1. P at the Σ27 (115)[1-10] symmetric tilt grain boundary in fcc Cu, substituting for Cu, 1.0 solute atoms per nm²: r²SCAN + Landauer transport (remark: this method missed its lab check on pure metals' clean boundaries; may depend on the cell's size; may not be converged; the boundary changed form in its last relaxation) increase in resistance-area product over the clean boundary 0.091 fΩ m², RA 0.212 fΩ m², average reflection probability R 19.3 %, areal Landauer conductance 0.9108 ×10¹⁵ S/m²
2. cobalt at a Σ5 coincidence-site-lattice symmetric tilt boundary in fcc Ir, (310) plane and [001] tilt axis, replacing Ir, 4.28 solute atoms per nm²: LDA + Landauer transport (remark: the same calculation in r2SCAN missed its lab check on pure metals' clean boundaries; the solute hardly binds there; the solute's site lies off the boundary plane; the functionals differ widely on the added resistance; what a magnetic solute adds depends strongly on the functional; may not be converged) increase in resistance-area product over the clean boundary -0.073 fΩ m², RA 0.704 fΩ m², average reflection probability R 59.2 %, areal Landauer conductance 0.8410 ×10¹⁵ S/m²
3. P at the Σ9 symmetric tilt GB in fcc Rh with boundary plane (114) and tilt axis [1-10], replacing Rh, 0.82 solute atoms per nm²: r²SCAN + Landauer transport (remark: this method missed its lab check on pure metals' clean boundaries; may not be converged) increase in resistance-area product over the clean boundary 0.044 fΩ m², RA 0.454 fΩ m², average reflection probability R 51.9 %, areal Landauer conductance 1.142 ×10¹⁵ S/m²
4. Σ5 (210)[001] symmetric tilt GB in CsCl-type NiAl with Cu on Ni sites, areal solute density 5.45 atoms/nm²: PBEsol + Landauer transport (remark: the same calculation in r2SCAN missed its lab check on pure metals' clean boundaries; may not be converged) increase in resistance-area product over the clean boundary 0.085 fΩ m², RA 0.868 fΩ m², average reflection probability R 47.0 %, areal Landauer conductance 0.5416 ×10¹⁵ S/m²
5. Mn substituting for Al at the Σ9 (221)[1-10] symmetric tilt grain boundary in CsCl-type RuAl, 1.25 solute atoms per nm²: r²SCAN + Landauer transport (remark: this method missed its lab check on pure metals' clean boundaries; the solute hardly binds there; the solute's site lies off the boundary plane; what a magnetic solute adds depends strongly on the functional; may not be converged) increase in resistance-area product over the clean boundary 0.108 fΩ m², RA 0.958 fΩ m², average reflection probability R 56.9 %, areal Landauer conductance 0.5938 ×10¹⁵ S/m²
6. F interstitial at the (111) twin boundary of MnP-type NiSi, areal solute density 0.88 atoms/nm²: LAK + Landauer transport (remark: the same calculation in r2SCAN missed its lab check on pure metals' clean boundaries; may not be converged) increase in resistance-area product over the clean boundary 0.12 fΩ m², RA 1.75 fΩ m², average reflection probability R 51.5 %, areal Landauer conductance 0.2944 ×10¹⁵ S/m²
7. Ni at the Σ3(111)[1-10] coherent twin boundary in fcc Al, replacing Al, 2.89 solute atoms per nm²: PBEsol + Landauer transport (remark: the same calculation in r2SCAN missed its lab check on pure metals' clean boundaries; the solute hardly binds there; the solute's site lies off the boundary plane; may not be converged) increase in resistance-area product over the clean boundary 0.077 fΩ m², RA 0.209 fΩ m², average reflection probability R 23.5 %, areal Landauer conductance 1.126 ×10¹⁵ S/m²
8. Cu at the Σ3 (111)[1-10] STGB of W (bcc), at interstitial sites, 1.44 atoms nm⁻² of solute: PBEsol + spin-orbit coupling + Landauer transport (remark: the same calculation in r2SCAN missed its lab check on pure metals' clean boundaries; may not be converged) increase in resistance-area product over the clean boundary -0.16 fΩ m², RA 1.28 fΩ m², average reflection probability R 50.3 %, areal Landauer conductance 0.3936 ×10¹⁵ S/m²
9. Ru substitutionals on Si sites at the (101) TB in C54 TiSi2, 2.49 solute atoms per nm², axes named a < b < c: r²SCAN + Landauer transport (remark: this method missed its lab check on pure metals' clean boundaries; may not be converged) increase in resistance-area product over the clean boundary 0.707 fΩ m², RA 1.69 fΩ m², average reflection probability R 52.1 %, areal Landauer conductance 0.3084 ×10¹⁵ S/m²
10. θ-CuAl2 (112)[1-10] symmetric tilt grain boundary with Sn replacing Al, areal solute density 1.21 atoms/nm²: PBEsol + Landauer transport (remark: the same calculation in r2SCAN missed its lab check on pure metals' clean boundaries; may include another fault beside the boundary; a lower structure may exist; may not be converged) increase in resistance-area product over the clean boundary 0.014 fΩ m², RA 0.530 fΩ m², average reflection probability R 35.3 %, areal Landauer conductance 0.6656 ×10¹⁵ S/m²
11. Ni substituting for Al at the Σ3 (112)[1-10] symmetric tilt grain boundary in L12 Al3Sc, 0.61 solute atoms per nm²: LAK + Landauer transport (remark: the same calculation in r2SCAN missed its lab check on pure metals' clean boundaries; may not be converged) increase in resistance-area product over the clean boundary 0.15 fΩ m², RA 1.93 fΩ m², average reflection probability R 52.0 %, areal Landauer conductance 0.2697 ×10¹⁵ S/m²
12. Sn at the Σ7(321)[-111] symmetric tilt GB in bcc Mo, replacing Mo, 2.69 solute atoms per nm²: r²SCAN + Landauer transport (remark: this method missed its lab check on pure metals' clean boundaries; may not be converged) increase in resistance-area product over the clean boundary 0.173 fΩ m², RA 0.940 fΩ m², average reflection probability R 52.8 %, areal Landauer conductance 0.5620 ×10¹⁵ S/m²
13. Σ9 (221)[1-10] symmetric tilt grain boundary in fluorite CoSi2 with P at the Si site, areal solute density 0.79 atoms/nm²: PBEsol + Landauer transport (remark: the same calculation in r2SCAN missed its lab check on pure metals' clean boundaries; may not be converged) increase in resistance-area product over the clean boundary -0.090 fΩ m², RA 1.80 fΩ m², average reflection probability R 59.7 %, areal Landauer conductance 0.3307 ×10¹⁵ S/m²
14. interstitial O at the (112)[1-10] symmetric tilt grain boundary in C11b MoSi2, 1.22 solute atoms per nm²: PBEsol + Landauer transport (remark: the same calculation in r2SCAN missed its lab check on pure metals' clean boundaries; may not be converged; sensitive to the cell, as the crystal has few channels) increase in resistance-area product over the clean boundary -4.6 fΩ m², RA 9.11 fΩ m², average reflection probability R 56.8 %, areal Landauer conductance 0.06232 ×10¹⁵ S/m²
15. S at the (11-24)[1-100] symmetric tilt grain boundary in hcp Ru, at interstitial sites, 1.55 atoms nm⁻² of solute: LAK + Landauer transport (remark: the same calculation in r2SCAN missed its lab check on pure metals' clean boundaries; may not be converged) increase in resistance-area product over the clean boundary -0.072 fΩ m², RA 0.676 fΩ m², average reflection probability R 54.5 %, areal Landauer conductance 0.8055 ×10¹⁵ S/m²